Calculations on a (211)-oriented Ca$_{3}$Ni$_{4}$Ge$_{4}$ surface in I$\bar{4}$3m, no. 217 (spin polarization neglected) with r2SCAN yield a surface energy of 1.22 J/m2. With r2SCAN, we obtain for CaCdTi2O6 in R3 a volume of 12.0 Å3/atom. With r2SCAN, we obtain for Sr2IrSi in R3m a volume of 31.4 Å3/atom. Calculations on a (201)-oriented MgZr$_{2}$Ga$_{2}$ surface in P4/mbm, no. 127 with r2SCAN yield a surface energy of 1.70 J/m2.